First-principles data

| Formula | Space group | Functional | Result |
|---|---|---|---|
| La6Ti3S14 | P3, no. 143 | r2SCAN meta-GGA | net spin moment 0.00 μ_B/atom |
| CaLuCuSeS2 | Cmcm, no. 63 | r2SCAN meta-GGA | cell volume per atom 21.2 Å^3/atom |